Simulation summary

crystal & space group & case & theory & result \\
\hline
Co2ZnSn & I4/mmm & - & TM & electronic density of states near the Fermi level (within about 0.4 eV) 0.621 states/eV per atom; spin polarization P close to the Fermi level 11.39 %; largest local spin magnetic moment μ$_{spin}$ 0.499 Bohr magnetons \\
monoclinic Li$_3$POSe$_3$ & No. 8 & - & HSE06 & wavenumber of the lowest-lying optical phonon at the Brillouin zone centre (negative if imaginary) 68.58 1/cm \\
orthorhombic Ga$_4$AlP$_4$As & No. 44 & (010) in-plane biaxial strain of +0.8% & r²SCAN & wavenumber of the lowest-lying optical phonon at the Brillouin zone centre (negative if imaginary) 72.57 1/cm; relative permittivity ε$_r$ (electronic contribution, averaged over directions) 9.336; long-wavelength refractive index n$_∞$ averaged over polarisation directions 3.055 \\
monoclinic Cs$_2$NiPdCoS$_4$ & No. 12 & - & r²SCAN+rVV10 & ΔH$_f$ -0.93 eV/atom \\